DFT results

mBEEF run on Ca4LaY3Te7S [No. 1], dopants close together finished: mean density of states in a window of roughly ±0.4 eV centred on EF = 0.423 states/eV per atom
r2SCAN-L run on Ti2Ag3Al3 [Pmmm] finished: mean density of states in a window of roughly ±0.4 eV centred on EF = 0.700 states/eV per atom
optPBE-vdW run on NbNiTe5 [No. 11] finished: mean density of states in a window of roughly ±0.4 eV centred on EF = 0.362 states/eV per atom
DFT (PBEsol) run on CrMn3S6 [No. 148], neutral point defect V(Mn) (site 2 of 2), 30-atom supercell finished: mean density of states in a window of roughly ±0.4 eV centred on EF = 0.572 states/eV per atom, spin polarization P close to the Fermi level = -21.67 %, net magnetic moment of the simulation cell (spin only) = 12.51 Bohr magnetons, maximum spin magnetic moment on a single atom = 2.307 Bohr magnetons
r2SCAN meta-GGA run on Y3Ag2Si4 [No. 12], neutral point defect V(Ag), 27-atom supercell finished: mean density of states in a window of roughly ±0.4 eV centred on EF = 0.341 states/eV per atom
r2SCAN+SOC run on BaPtZn [No. 194] finished: mean density of states in a window of roughly ±0.4 eV centred on EF = 0.419 states/eV per atom
WC run on W5Si3 [C2/c], Bi substituting for W (15-fold site), 1 in 20 finished: mean density of states in a window of roughly ±0.4 eV centred on EF = 0.563 states/eV per atom
r2SCAN meta-GGA run on NaCl-type CeN, point defect P(N), 12.5% P doping finished: mean density of states in a window of roughly ±0.4 eV centred on EF = 1.429 states/eV per atom
MS-PBEl run on CrFePd6 [No. 123] finished: mean density of states in a window of roughly ±0.4 eV centred on EF = 0.993 states/eV per atom, spin polarization P close to the Fermi level = 17.95 %, maximum spin magnetic moment on a single atom = 3.497 Bohr magnetons
r2SCAN meta-GGA run on CaNi4Ga8 [No. 12] finished: mean density of states in a window of roughly ±0.4 eV centred on EF = 0.341 states/eV per atom
r2SCAN meta-GGA run on BaInP [Pnma] finished: mean density of states in a window of roughly ±0.4 eV centred on EF = 0.166 states/eV per atom
DFT (PBEsol) run on Ca4GeP [No. 123] finished: mean density of states in a window of roughly ±0.4 eV centred on EF = 0.389 states/eV per atom
optPBE-vdW run on PtPdNi6 [No. 123] finished: mean density of states in a window of roughly ±0.4 eV centred on EF = 1.524 states/eV per atom, spin polarization P close to the Fermi level = -54.34 %, maximum spin magnetic moment on a single atom = 0.699 Bohr magnetons
LDA (VWN) run on L12 MnPt3, point defect Si(Pt), 1/24 substitution (remark: doubtful) finished: mean density of states in a window of roughly ±0.4 eV centred on EF = 0.703 states/eV per atom
HSE06 hybrid DFT run on In6Ga [C2/m], neutral H interstitial, 28-atom cell finished: mean density of states in a window of roughly ±0.4 eV centred on EF = 0.380 states/eV per atom
DFT-LDA run on Ti2AgAl5 [No. 123] finished: mean density of states in a window of roughly ±0.4 eV centred on EF = 0.437 states/eV per atom
r2SCAN+SOC run on NiSiP2 [P3m1], Sn substituting for Si, 25% Sn finished: mean density of states in a window of roughly ±0.4 eV centred on EF = 0.367 states/eV per atom
HSE06 hybrid DFT run on Hf2RhNiCu2Al2 [No. 115] finished: mean density of states in a window of roughly ±0.4 eV centred on EF = 0.405 states/eV per atom
HSE06 hybrid DFT run on W2TiSi2C5 [No. 160], neutral point defect Ti(W) (site 2 of 2), 40-atom supercell finished: mean density of states in a window of roughly ±0.4 eV centred on EF = 0.244 states/eV per atom
DFT-LDA run on Ti4Ir3 [No. 2], neutral point defect V(Ti) (site 5 of 5), 28-atom supercell finished: mean density of states in a window of roughly ±0.4 eV centred on EF = 0.867 states/eV per atom
DFT (PBEsol) run on BaTa4O6 [P4/mmm], K substituting for Ba, 1 in 4 finished: mean density of states in a window of roughly ±0.4 eV centred on EF = 0.206 states/eV per atom
r2SCAN meta-GGA run on Ni2Cu4Al [No. 160], point defect Cd(Cu) (site 2 of 4), 25% Cd doping finished: mean density of states in a window of roughly ±0.4 eV centred on EF = 0.603 states/eV per atom, spin polarization P close to the Fermi level = -37.06 %, net magnetic moment of the simulation cell (spin only) = 0.717 Bohr magnetons, maximum spin magnetic moment on a single atom = 0.625 Bohr magnetons
HSE06 hybrid DFT run on Ca4Zr3TaN8 [No. 166], point defect W(Zr), 1/6 substitution finished: mean density of states in a window of roughly ±0.4 eV centred on EF = 0.160 states/eV per atom
r2SCAN meta-GGA run on ZrInAl2 [No. 119], neutral point defect V(Al) (site 1 of 2), 36-atom supercell finished: mean density of states in a window of roughly ±0.4 eV centred on EF = 0.423 states/eV per atom
DFT-LDA run on Ca12Ag11PdAl18 [No. 8] finished: mean density of states in a window of roughly ±0.4 eV centred on EF = 0.497 states/eV per atom
r2SCAN meta-GGA run on Ca2RhIn8 [No. 123] finished: mean density of states in a window of roughly ±0.4 eV centred on EF = 0.390 states/eV per atom
r2SCAN meta-GGA run on YScTe4 [No. 15] finished: mean density of states in a window of roughly ±0.4 eV centred on EF = 0.293 states/eV per atom, enthalpy of mixing ΔH_mix from the Immm end members ScTe2 and YTe2 = 9.752 meV/atom
r2SCAN meta-GGA run on Ti6FeIn2 [No. 189], point defect Hf(Ti) (13-fold site), 1/18 substitution finished: mean density of states in a window of roughly ±0.4 eV centred on EF = 1.083 states/eV per atom
r2SCAN+rVV10 run on W2TiMoTe8 [No. 187], neutral point defect V(Te) (site 4 of 4), 36-atom supercell finished: mean density of states in a window of roughly ±0.4 eV centred on EF = 0.132 states/eV per atom
HSE06 hybrid DFT run on Hf4NbC2N3 [No. 8], point defect H(C) (site 1 of 2), 1/6 substitution finished: mean density of states in a window of roughly ±0.4 eV centred on EF = 0.234 states/eV per atom
DFT-LDA run on Ir2Rh3Ni2 [No. 2] finished: mean density of states in a window of roughly ±0.4 eV centred on EF = 1.414 states/eV per atom
HSE06 hybrid DFT run on Mg9In2Sn [No. 123], point defect Ag(Mg) (site 1 of 4), 1/36 substitution finished: mean density of states in a window of roughly ±0.4 eV centred on EF = 0.350 states/eV per atom